First-principles data

PBEsol gives 6H-SiC (started as P63mc (form 1)) an energy relative to the R3m phase of -0.17 meV atom⁻¹.